Relaxed structures from a DFT study of Fe on B's site at the coherent twin boundary on (111) in BAs (F-43m)

They can include metastable forms and reference structures, such as a clean host or a free molecule. Learned potentials proposed many of the starting structures, and made any amorphous part.

A guest at one site (As144B143Fe, net moment 1 μB), relaxed in r2SCAN:
288
Lattice="10.1496 -5.8599 0 0 11.7198 0 0 0 33.1905" pbc="T T T"
As 3.383 -0.15 1.916
As 8.445 -2.932 2.049
As 6.765 -0.006 2.044
As 8.471 2.928 2.049
As 1.621 2.972 2.014
As 5.146 2.972 2.013
As 1.685 8.764 2.044
As 5.083 8.764 2.044
As 0.001 11.714 2.044
As 10.14 0.003 2.051
As 3.383 5.854 2.05
As 6.777 5.862 2.051
B 10.129 -3.913 2.746
B 5.088 -1.008 2.727
B 8.455 -0.98 2.741
B 6.788 1.947 2.746
B 10.148 1.945 2.743
B 1.682 4.899 2.75
B 5.084 4.899 2.749
B 8.46 4.88 2.742
B 3.383 7.806 2.741
B 6.768 7.805 2.743
B 1.678 10.712 2.727
Fe 3.384 1.874 2.8
As 6.765 -3.894 4.818
As 1.702 -0.957 4.808
As 5.064 -0.957 4.808
As 8.455 -0.965 4.816
As -0.001 1.966 4.822
As 6.767 1.966 4.822
As 1.69 4.897 4.829
As 5.076 4.897 4.829
As 8.461 4.895 4.816
As 0.001 7.826 4.818
As 3.383 7.822 4.816
As 3.382 2.033 5.005
B 8.457 -4.87 5.51
B 3.383 -1.942 5.506
B 6.759 -1.935 5.505
B 10.147 -1.94 5.512
B 1.676 0.988 5.546
B 5.09 0.989 5.546
B 8.459 0.99 5.51
B 6.769 3.92 5.512
B 1.69 6.85 5.513
B 5.076 6.85 5.513
B 0.007 9.784 5.505
B 3.383 3.975 5.596
As 8.456 -4.871 7.584
As 3.383 -1.94 7.58
As 6.766 -1.938 7.58
As 10.148 -1.94 7.584
As 1.679 0.985 7.608
As 5.087 0.985 7.607
As 8.459 0.989 7.584
As 6.767 3.92 7.584
As 3.383 3.956 7.636
As 1.692 6.854 7.588
As 5.074 6.854 7.588
As 0 9.782 7.58
B 10.14 -5.851 8.29
B 5.076 -2.914 8.274
B 8.456 -2.917 8.273
B 3.383 0.012 8.279
B 6.776 0.009 8.29
B 1.69 2.948 8.285
B 5.077 2.948 8.285
B 8.46 2.943 8.273
B 0.001 5.874 8.276
B 3.383 5.897 8.309
B 6.765 5.874 8.276
B 1.69 8.806 8.274
As 10.144 -5.851 10.377
As 5.076 -2.916 10.369
As 8.457 -2.919 10.368
As 3.383 0.011 10.372
As 6.772 0.009 10.377
As 1.689 2.942 10.376
As 5.077 2.942 10.376
As 8.459 2.941 10.368
As 0.001 5.872 10.37
As 3.383 5.884 10.388
As 6.765 5.872 10.37
As 1.691 8.803 10.369
B 8.455 -4.872 11.067
B 3.383 -1.943 11.065
B 6.767 -1.944 11.067
B 10.147 -1.942 11.066
B 1.69 0.986 11.066
B 5.076 0.986 11.066
B 8.461 0.988 11.067
B 3.383 3.921 11.068
B 6.768 3.918 11.066
B 10.148 3.916 11.067
B 1.688 6.852 11.072
B 5.078 6.852 11.072
As 8.457 -4.874 13.133
As 3.383 -1.945 13.132
As 6.767 -1.946 13.133
As 10.149 -1.945 13.132
As 1.691 0.985 13.133
As 5.075 0.985 13.133
As 8.459 0.986 13.133
As 3.383 3.916 13.134
As 6.768 3.915 13.132
As 1.689 6.847 13.136
As 5.077 6.847 13.136
As 0 9.774 13.133
B 6.767 -3.898 13.825
B 1.691 -0.969 13.821
B 5.075 -0.969 13.821
B 8.458 -0.969 13.822
B -0.001 1.961 13.821
B 3.383 1.961 13.821
B 6.767 1.961 13.821
B 10.149 1.962 13.825
B 1.691 4.892 13.821
B 5.075 4.892 13.821
B 8.458 4.891 13.822
B 3.383 7.821 13.822
As 6.767 -3.901 15.893
As 1.692 -0.972 15.891
As 5.075 -0.972 15.891
As 8.458 -0.972 15.891
As 0 1.958 15.89
As 3.383 1.958 15.89
As 6.766 1.958 15.89
As 1.691 4.888 15.891
As 5.075 4.888 15.891
As 8.458 4.888 15.891
As -0.001 7.818 15.893
As 3.383 7.818 15.891
B 5.075 -2.926 16.58
B 8.458 -2.925 16.58
B 0 0.004 16.58
B 3.383 0.004 16.579
B 6.766 0.004 16.58
B 1.691 2.934 16.579
B 5.075 2.934 16.579
B 8.457 2.934 16.58
B 0 5.864 16.58
B 3.383 5.864 16.579
B 6.766 5.864 16.58
B 1.691 8.794 16.58
As 5.075 -2.929 18.65
As 8.458 -2.929 18.649
As 0 0.001 18.649
As 3.383 0.001 18.649
As 6.766 0.001 18.649
As 1.692 2.931 18.649
As 5.075 2.931 18.649
As 8.458 2.931 18.649
As 0 5.861 18.649
As 3.383 5.861 18.649
As 6.767 5.861 18.649
As 1.692 8.791 18.65
B 8.458 -4.883 19.338
B 3.383 -1.953 19.338
B 6.766 -1.953 19.338
B 1.692 0.977 19.338
B 5.075 0.977 19.338
B 8.458 0.977 19.338
B 0 3.907 19.338
B 3.383 3.907 19.338
B 6.766 3.907 19.338
B 1.691 6.837 19.338
B 5.075 6.837 19.338
B 0 9.767 19.338
As 6.766 -1.956 21.407
As 1.692 0.974 21.407
As 5.075 0.974 21.407
As 8.458 0.974 21.407
As 0 3.904 21.407
As 3.383 3.904 21.407
As 6.767 3.904 21.407
As 1.692 6.834 21.407
As 5.075 6.834 21.407
As 8.458 6.834 21.407
As 0 9.764 21.407
As 3.383 9.764 21.407
B 5.075 -0.98 22.096
B 8.458 -0.98 22.096
B 0 1.95 22.096
B 3.383 1.95 22.096
B 6.766 1.95 22.096
B 1.691 4.88 22.096
B 5.075 4.88 22.096
B 8.458 4.88 22.096
B 0 7.81 22.096
B 3.383 7.81 22.096
B 6.766 7.81 22.096
B 1.692 10.74 22.096
As 5.075 -0.983 24.164
As 8.458 -0.982 24.164
As 0 1.948 24.164
As 3.383 1.947 24.165
As 6.767 1.948 24.164
As 1.691 4.876 24.163
As 5.076 4.876 24.163
As 8.458 4.877 24.164
As 0 7.807 24.164
As 3.383 7.806 24.164
As 6.767 7.807 24.164
As 1.692 10.737 24.164
B 8.458 -2.936 24.854
B 3.383 -0.007 24.855
B 6.766 -0.006 24.853
B 1.691 2.923 24.855
B 5.075 2.923 24.855
B 8.458 2.924 24.854
B 0 5.853 24.855
B 3.383 5.851 24.851
B 6.766 5.853 24.855
B 1.691 8.783 24.853
B 5.075 8.783 24.853
B 0 11.714 24.853
As 8.457 -2.939 26.946
As 3.383 -0.01 26.947
As 6.766 -0.009 26.943
As 1.691 2.919 26.947
As 5.075 2.92 26.947
As 8.459 2.921 26.946
As 3.383 5.845 26.94
As 0 5.85 26.946
As 6.767 5.85 26.946
As 1.692 8.778 26.944
As 5.075 8.778 26.944
As 0 11.711 26.944
B 10.148 -3.917 27.64
B 5.076 -0.988 27.638
B 8.456 -0.986 27.639
B 3.383 1.943 27.643
B 6.768 1.943 27.64
B 1.691 4.872 27.64
B 5.075 4.872 27.64
B 8.46 4.874 27.639
B 0 7.803 27.641
B 3.383 7.794 27.63
B 6.766 7.803 27.641
B 1.691 10.732 27.638
As 10.148 -3.919 29.706
As 5.075 -0.993 29.703
As 8.454 -0.987 29.705
As 3.383 1.941 29.711
As 6.768 1.941 29.706
As 1.69 4.869 29.707
As 5.076 4.869 29.707
As 8.462 4.873 29.705
As 0 7.801 29.709
As 3.383 7.786 29.691
As 6.766 7.801 29.709
As 1.692 10.727 29.703
B 6.766 -1.966 30.398
B 10.144 -1.963 30.39
B 1.689 0.963 30.395
B 5.078 0.963 30.394
B 8.459 0.965 30.399
B 3.383 3.895 30.401
B 6.773 3.896 30.389
B 1.691 6.821 30.397
B 5.075 6.821 30.397
B 8.458 6.825 30.399
B 3.383 9.73 30.365
B 0 9.754 30.398
As 3.383 9.716 32.419
As 6.765 -1.966 32.47
As 10.139 -1.962 32.458
As 1.69 0.958 32.463
As 5.076 0.958 32.463
As 8.458 0.965 32.472
As 3.383 3.896 32.472
As 6.777 3.898 32.457
As 1.69 6.819 32.47
As 5.076 6.819 32.47
As 8.458 6.825 32.472
As 0.001 9.754 32.471
B 3.383 -0.07 33.079
B 1.681 2.921 33.142
B 5.086 2.922 33.142
B 8.456 -2.941 33.164
B 6.768 -0.011 33.162
B 8.46 2.919 33.164
B 0 5.846 33.165
B 3.383 5.848 33.166
B 6.767 5.846 33.165
B 1.691 8.771 33.156
B 5.076 8.771 33.156
B -0.001 11.708 33.162

A guest at one site (As144B143Fe, net moment 1 μB), relaxed in r2SCAN:
288
Lattice="10.1496 -5.8599 0 0 11.7198 0 0 0 33.1905" pbc="T T T"
As 8.453 -2.929 2.036
As 3.382 0.001 2.036
As 6.764 -0.001 2.042
As 10.147 -0.01 2.03
As 1.691 2.93 2.036
As 5.079 2.933 2.032
As 8.455 2.926 2.035
As 3.38 5.859 2.042
As 6.761 5.861 2.035
As 10.147 5.859 2.042
As 1.688 8.787 2.036
As 5.064 8.794 2.03
B 10.147 -3.904 2.727
B 5.071 -0.976 2.731
B 8.455 -0.979 2.731
B 10.147 1.939 2.71
B 3.391 1.959 2.714
B 6.765 1.953 2.731
B 1.689 4.881 2.731
B 5.073 4.884 2.731
B 8.452 4.881 2.725
B 3.379 7.813 2.73
B 6.751 7.82 2.709
B 1.692 10.741 2.727
As 10.146 -3.902 4.795
As 5.07 -0.975 4.805
As 8.455 -0.98 4.804
As 10.146 1.929 4.771
As 3.397 1.962 4.777
As 6.766 1.953 4.805
As 1.69 4.88 4.805
As 5.073 4.884 4.805
As 8.45 4.88 4.792
As 3.378 7.814 4.804
As 6.742 7.825 4.769
As 1.693 10.74 4.795
B 10.146 3.874 5.442
B 8.425 6.853 5.438
B 6.761 -1.953 5.494
B 10.147 -1.954 5.499
B 1.711 0.989 5.453
B 5.074 0.978 5.496
B 8.456 0.973 5.494
B 3.383 3.907 5.496
B 6.764 3.906 5.498
B 1.688 6.834 5.494
B 5.069 6.838 5.494
B 3.38 9.766 5.499
As 1.77 1.023 7.498
As 10.147 3.807 7.481
As 8.367 6.886 7.476
As 3.379 -1.951 7.573
As 6.756 -1.945 7.569
As 5.085 0.981 7.57
As 8.455 0.963 7.569
As -0.001 3.904 7.573
As 3.391 3.914 7.57
As 6.767 3.907 7.572
As 1.692 6.825 7.569
As 5.061 6.842 7.569
B 5.071 -2.928 8.267
B 8.448 -2.917 8.266
B 3.398 0.002 8.271
B 6.766 0 8.269
B 10.149 -0.004 8.267
B 1.7 2.943 8.271
B 5.076 2.931 8.267
B 8.449 2.915 8.267
B 3.382 5.86 8.269
B 6.748 5.861 8.266
Fe 10.135 5.856 8.318
B 1.697 8.776 8.268
As 5.076 -2.928 10.363
As 8.459 -2.938 10.365
As 3.381 0.007 10.37
As 6.769 0.001 10.365
As 1.696 2.924 10.37
As 5.078 2.932 10.363
As 8.469 2.935 10.366
As 0.002 5.859 10.363
As 3.386 5.861 10.365
As 6.776 5.866 10.365
As 1.686 8.793 10.366
As 0.015 0.005 10.563
B 8.442 -4.871 11.124
B 3.383 -1.952 11.058
B 6.77 -1.954 11.061
B 1.72 0.992 11.135
B 5.076 0.977 11.062
B 8.461 0.98 11.061
B 0.002 3.905 11.057
B 3.385 3.907 11.062
B 6.771 3.909 11.056
B 1.693 6.839 11.061
B 5.08 6.837 11.061
B 0.004 9.744 11.126
As 3.384 -1.952 13.131
As 6.767 -1.952 13.134
As 5.079 0.98 13.135
As 8.462 0.976 13.134
As 0.002 3.906 13.131
As 3.388 3.908 13.135
As 6.77 3.909 13.13
As 1.693 6.836 13.134
As 5.077 6.84 13.134
As 8.442 -4.871 13.173
As 1.717 0.991 13.179
As 0.003 9.745 13.174
B 6.756 -3.898 13.848
B 1.698 -0.977 13.837
B 5.076 -0.975 13.822
B 8.46 -0.977 13.822
B 0.003 1.958 13.836
B 6.771 1.955 13.822
B 1.694 4.883 13.822
B 5.078 4.886 13.822
B 8.458 4.882 13.835
B 0.003 7.798 13.849
B 3.384 7.814 13.822
B 3.401 1.963 13.852
As 6.76 -3.901 15.91
As 1.697 -0.977 15.904
As 5.076 -0.975 15.895
As 8.46 -0.977 15.895
As 0.002 1.957 15.903
As 3.395 1.96 15.912
As 6.77 1.955 15.896
As 1.694 4.883 15.895
As 5.078 4.885 15.896
As 8.458 4.883 15.903
As 0.002 7.804 15.91
As 3.384 7.815 15.895
B 5.071 -2.926 16.593
B 8.458 -2.928 16.59
B 0.002 0.001 16.587
B 3.388 0.002 16.591
B 6.768 0.001 16.584
B 1.696 2.932 16.591
B 5.083 2.935 16.595
B 8.46 2.928 16.59
B 0.002 5.854 16.594
B 3.385 5.861 16.584
B 6.766 5.862 16.59
B 1.694 8.788 16.59
As 5.073 -2.927 18.661
As 8.459 -2.928 18.659
As 0.002 0.001 18.657
As 3.386 0.001 18.659
As 6.768 0.001 18.655
As 1.694 2.932 18.659
As 5.08 2.933 18.661
As 8.459 2.93 18.659
As 0.002 5.857 18.661
As 3.385 5.861 18.655
As 6.767 5.861 18.659
As 1.694 8.789 18.659
B 8.459 -4.882 19.346
B 3.383 -1.952 19.35
B 6.766 -1.952 19.347
B 1.693 0.977 19.346
B 5.077 0.978 19.347
B 8.459 0.976 19.347
B 0.001 3.906 19.35
B 3.386 3.908 19.347
B 1.693 6.836 19.347
B 5.075 6.838 19.347
B 0.001 9.767 19.346
B 6.769 3.908 19.35
As 8.459 -4.883 21.416
As 3.383 -1.952 21.418
As 6.767 -1.952 21.416
As 1.692 0.977 21.416
As 5.076 0.977 21.416
As 8.459 0.977 21.416
As 0.001 3.906 21.418
As 3.384 3.908 21.416
As 6.768 3.908 21.418
As 1.693 6.836 21.416
As 5.075 6.837 21.416
As 0.001 9.767 21.416
B 6.767 -3.906 22.104
B 1.692 -0.976 22.105
B 5.075 -0.976 22.105
B 8.458 -0.977 22.105
B 0.001 1.953 22.105
B 3.384 1.954 22.104
B 6.767 1.954 22.105
B 1.692 4.883 22.105
B 5.076 4.884 22.105
B 8.459 4.884 22.105
B 0.001 7.813 22.104
B 3.383 7.814 22.105
As 6.766 -3.906 24.172
As 1.691 -0.976 24.172
As 5.075 -0.976 24.172
As 8.458 -0.976 24.172
As 0 1.953 24.172
As 3.383 1.954 24.172
As 6.767 1.954 24.172
As 1.692 4.883 24.172
As 5.075 4.884 24.172
As 8.459 4.884 24.172
As 0 7.813 24.172
As 3.383 7.813 24.172
B 5.075 -2.93 24.862
B 8.458 -2.93 24.862
B 0 0 24.862
B 3.383 0 24.862
B 6.766 0 24.862
B 1.692 2.93 24.862
B 5.075 2.93 24.862
B 8.458 2.93 24.862
B 0 5.86 24.862
B 3.383 5.86 24.862
B 6.766 5.86 24.862
B 1.691 8.79 24.862
As 5.074 -2.93 26.953
As 8.457 -2.93 26.953
As -0.001 0 26.952
As 3.382 0 26.953
As 6.766 0 26.952
As 1.691 2.93 26.953
As 5.074 2.93 26.953
As 8.457 2.93 26.953
As -0.001 5.86 26.953
As 3.382 5.86 26.952
As 6.766 5.86 26.953
As 1.691 8.79 26.953
B 6.766 -3.907 27.647
B 1.69 -0.976 27.646
B 5.074 -0.976 27.646
B 8.457 -0.977 27.646
B -0.001 1.953 27.646
B 3.383 1.953 27.647
B 6.766 1.953 27.646
B 1.691 4.883 27.646
B 5.074 4.883 27.646
B 8.458 4.884 27.646
B -0.001 7.813 27.647
B 3.382 7.813 27.646
As 6.765 -3.907 29.713
As 10.148 -3.908 29.711
As 1.689 -0.976 29.711
As 5.073 -0.977 29.712
As 8.456 -0.977 29.712
As 3.382 1.953 29.713
As 6.765 1.953 29.712
As 10.148 1.953 29.713
As 1.69 4.883 29.712
As 5.073 4.883 29.712
As 8.457 4.883 29.712
As 3.381 7.813 29.712
B 8.457 -4.884 30.401
B 3.381 -1.953 30.398
B 6.765 -1.953 30.401
B 10.148 -1.955 30.398
B 1.69 0.976 30.401
B 5.074 0.977 30.401
B 8.456 0.976 30.401
B 3.382 3.907 30.401
B 6.766 3.907 30.399
B 10.148 3.907 30.401
B 1.69 6.836 30.401
B 5.073 6.837 30.4
As 6.763 -1.953 32.47
As 10.148 -1.956 32.466
As 1.689 0.976 32.471
As 5.074 0.977 32.47
As 8.456 0.975 32.469
As 3.382 3.907 32.47
As 6.766 3.907 32.466
As 10.147 3.906 32.471
As 1.689 6.835 32.47
As 5.071 6.837 32.469
As 8.456 6.836 32.471
As 3.379 9.767 32.465
B 8.455 -2.929 33.157
B 3.382 0 33.158
B 6.764 0 33.161
B 10.148 -0.006 33.154
B 1.69 2.93 33.158
B 5.076 2.932 33.155
B 8.455 2.928 33.157
B 3.381 5.86 33.161
B 6.763 5.86 33.157
B 10.148 5.86 33.161
B 1.69 8.789 33.157
B 5.068 8.792 33.153

A guest at one site (As144B143Fe, net moment 1 μB), relaxed in r2SCAN:
288
Lattice="10.1496 -5.8599 0 0 11.7198 0 0 0 33.1905" pbc="T T T"
As 8.464 -2.934 2.044
As 0.006 -0.004 2.044
As 3.39 -0.004 2.044
As 6.774 -0.004 2.041
As 1.698 2.925 2.044
As 5.082 2.926 2.043
As 8.467 2.927 2.04
As 0.006 5.855 2.043
As 3.39 5.853 2.04
As 6.773 5.856 2.043
As 1.698 8.785 2.043
As 5.081 8.785 2.041
B 6.772 -3.91 2.732
B 1.698 -0.981 2.733
B 5.083 -0.982 2.729
B 8.464 -0.98 2.732
B 0.007 1.949 2.734
B 3.39 1.95 2.733
B 6.778 1.951 2.727
B 1.698 4.879 2.733
B 5.083 4.879 2.731
B 8.465 4.879 2.732
B 0.008 7.808 2.731
B 3.39 7.804 2.727
As 6.773 -3.911 4.802
As 5.085 -0.983 4.797
As 8.465 -0.981 4.802
As 0.008 1.948 4.805
As 3.393 1.948 4.803
As 6.782 1.951 4.794
As 1.7 4.877 4.803
As 5.086 4.878 4.801
As 8.467 4.879 4.803
As 0.01 7.805 4.801
As 3.392 7.799 4.794
As 1.7 10.736 4.803
B 8.464 -4.887 5.49
B 6.775 -1.959 5.494
B 1.701 0.971 5.499
B 5.096 0.976 5.474
B 8.469 0.971 5.493
B 0.006 3.903 5.491
B 3.395 3.903 5.489
B 6.777 3.902 5.493
B 1.701 6.829 5.493
B 5.084 6.829 5.493
B 3.394 9.748 5.474
B 0.008 9.757 5.489
As 5.107 0.975 7.533
As 3.4 9.739 7.533
As 6.777 -1.96 7.565
As 1.709 0.966 7.571
As 8.471 0.97 7.565
As 0.005 3.904 7.559
As 3.397 3.906 7.556
As 6.776 3.9 7.566
As 1.701 6.83 7.566
As 5.086 6.827 7.565
As 8.462 6.832 7.559
As 0.006 9.754 7.556
B 3.443 -0.035 8.181
B 1.703 2.945 8.241
B 10.142 5.841 8.24
B 8.468 -2.936 8.259
B 6.784 -0.005 8.256
B 5.083 2.923 8.252
B 8.465 2.921 8.261
B 0.01 5.856 8.262
B 3.394 5.857 8.261
B 6.774 5.853 8.262
B 1.701 8.786 8.251
B 5.088 8.777 8.256
As 3.515 -0.077 10.221
As 5.079 2.926 10.347
As 1.692 3.013 10.316
As 10.077 5.817 10.314
As 1.697 8.788 10.347
As 8.463 -2.933 10.354
As 6.793 -0.003 10.352
As 8.454 2.917 10.356
As 0.002 5.869 10.359
As 3.392 5.87 10.356
As 6.759 5.853 10.359
As 5.091 8.767 10.352
B 5.106 0.974 11.04
B 3.402 9.74 11.04
B 6.772 -1.956 11.052
B 10.141 -1.939 11.061
Fe 1.76 0.937 11.114
B 8.467 0.974 11.059
B 3.4 3.92 11.057
B 6.768 3.902 11.053
B 10.146 3.886 11.057
B 1.696 6.838 11.053
B 5.081 6.83 11.059
B 8.442 6.837 11.061
As 8.448 -4.878 13.138
As 3.372 -1.935 13.118
As 6.76 -1.949 13.124
As 10.14 -1.947 13.138
As 5.053 0.978 13.119
As 8.448 0.982 13.129
As 3.374 3.912 13.131
As 6.755 3.909 13.125
As 10.141 3.913 13.13
As 1.684 6.845 13.125
As 5.066 6.843 13.129
As 1.629 1.015 13.321
B 5.066 -0.971 13.814
B 8.448 -0.969 13.822
B 6.749 1.956 13.814
B 10.139 1.96 13.82
B 1.683 4.892 13.819
B 5.064 4.889 13.82
B 8.446 4.887 13.819
B 3.372 7.828 13.815
B 6.755 7.818 13.822
B 10.092 -3.873 13.906
B 3.384 1.973 13.861
B 1.675 10.734 13.86
As 6.753 -3.898 15.898
As 10.108 -3.882 15.948
As 5.064 -0.97 15.89
As 8.444 -0.969 15.898
As 3.385 1.969 15.922
As 6.754 1.96 15.892
As 10.14 1.958 15.895
As 1.682 4.891 15.893
As 5.066 4.89 15.895
As 8.447 4.889 15.893
As 3.371 7.821 15.892
As 1.68 10.734 15.921
B 5.061 -2.923 16.584
B 8.427 -2.912 16.619
B 3.374 0.005 16.59
B 6.753 0.008 16.584
B 10.138 0.006 16.585
B 1.678 2.941 16.595
B 5.074 2.943 16.602
B 8.447 2.935 16.582
B 3.374 5.867 16.582
B 6.756 5.867 16.585
B 10.134 5.866 16.595
B 1.68 8.785 16.601
As 5.064 -2.923 18.657
As 8.437 -2.917 18.677
As 3.375 0.005 18.66
As 6.755 0.007 18.657
As 10.14 0.005 18.657
As 1.683 2.939 18.664
As 5.071 2.939 18.667
As 8.449 2.935 18.656
As 3.374 5.866 18.656
As 6.758 5.866 18.657
As 10.138 5.864 18.663
As 1.682 8.789 18.666
B 1.682 0.982 19.347
B 5.066 0.983 19.35
B 8.448 0.982 19.346
B 5.066 6.842 19.346
B 3.373 9.771 19.35
B 8.446 -4.877 19.352
B 6.749 -1.943 19.358
B 10.138 -1.946 19.352
B 3.376 3.914 19.35
B 6.761 3.914 19.352
B 10.14 3.909 19.35
B 1.683 6.838 19.352
As 8.45 -4.879 21.421
As 3.376 -1.949 21.419
As 6.755 -1.946 21.424
As 10.142 -1.948 21.421
As 1.684 0.981 21.418
As 5.068 0.981 21.419
As 8.451 0.981 21.417
As 3.377 3.912 21.42
As 6.762 3.912 21.42
As 10.142 3.91 21.419
As 1.685 6.838 21.42
As 5.068 6.841 21.417
B 6.758 -3.902 22.108
B 10.143 -3.903 22.107
B 1.684 -0.973 22.107
B 5.065 -0.971 22.112
B 8.45 -0.972 22.108
B 3.376 1.958 22.107
B 6.76 1.958 22.107
B 10.143 1.956 22.107
B 1.685 4.886 22.11
B 5.069 4.888 22.108
B 8.452 4.887 22.11
B 3.376 7.816 22.107
As 6.761 -3.904 24.176
As 10.145 -3.904 24.176
As 1.687 -0.974 24.175
As 5.069 -0.973 24.178
As 8.453 -0.973 24.176
As 3.379 1.956 24.175
As 6.762 1.956 24.176
As 10.145 1.955 24.176
As 1.687 4.886 24.177
As 5.071 4.886 24.176
As 8.454 4.886 24.177
As 3.379 7.816 24.176
B 10.146 -5.857 24.866
B 5.07 -2.927 24.867
B 8.454 -2.928 24.866
B 3.378 0.003 24.867
B 6.762 0.003 24.867
B 10.145 0.002 24.866
B 1.687 2.932 24.866
B 5.071 2.932 24.865
B 8.454 2.932 24.866
B 3.379 5.862 24.866
B 6.762 5.862 24.866
B 1.687 8.792 24.865
As 10.148 -5.859 26.957
As 5.073 -2.929 26.957
As 8.456 -2.929 26.957
As 3.381 0.001 26.957
As 6.765 0.001 26.957
As 10.148 0.001 26.957
As 1.69 2.931 26.957
As 5.073 2.931 26.957
As 8.456 2.931 26.957
As 3.382 5.861 26.957
As 6.765 5.861 26.957
As 1.69 8.791 26.957
B 6.765 -3.906 27.651
B 10.149 -3.906 27.651
B 1.691 -0.976 27.651
B 5.074 -0.976 27.651
B 8.457 -0.976 27.651
B 3.382 1.954 27.651
B 6.765 1.954 27.651
B 1.691 4.884 27.651
B 5.074 4.884 27.651
B 8.457 4.884 27.651
B -0.001 7.814 27.651
B 3.382 7.814 27.651
As 6.768 -3.908 29.717
As 1.693 -0.978 29.717
As 5.076 -0.978 29.717
As 8.459 -0.978 29.717
As 0.001 1.952 29.717
As 3.384 1.952 29.717
As 6.767 1.952 29.717
As 1.693 4.882 29.717
As 5.076 4.882 29.717
As 8.459 4.882 29.717
As 0.001 7.812 29.717
As 3.384 7.812 29.717
B 8.46 -4.884 30.406
B 3.385 -1.954 30.406
B 6.768 -1.955 30.406
B 1.693 0.976 30.406
B 5.076 0.976 30.406
B 8.46 0.976 30.405
B 0.002 3.905 30.406
B 3.385 3.905 30.405
B 6.768 3.906 30.406
B 1.693 6.835 30.406
B 5.077 6.835 30.405
B 0.002 9.766 30.405
As 8.462 -4.886 32.475
As 3.387 -1.956 32.475
As 6.77 -1.956 32.475
As 1.695 0.974 32.475
As 5.079 0.974 32.475
As 8.462 0.974 32.474
As 0.004 3.904 32.475
As 3.387 3.903 32.474
As 6.771 3.904 32.475
As 1.695 6.834 32.475
As 5.079 6.833 32.474
As 0.005 9.764 32.474
B 5.079 -2.933 33.163
B 8.462 -2.933 33.165
B 0.004 -0.003 33.165
B 3.388 -0.003 33.165
B 6.771 -0.003 33.163
B 1.696 2.927 33.165
B 5.079 2.927 33.164
B 8.464 2.928 33.162
B 0.004 5.857 33.164
B 3.388 5.855 33.162
B 6.771 5.857 33.164
B 1.696 8.787 33.164
